Computed values

Q: What does PW91 give for CdZn7S8 [P3m1] (+5.4% shear strain between [0001] and [1-100])?
A: The calculated VBM–CBM gap is 1.49 eV.